Crystal  Space group  Method  Bulk modulus [GPa]
Ta2MoN3  P-6  DFT (PBEsol)  319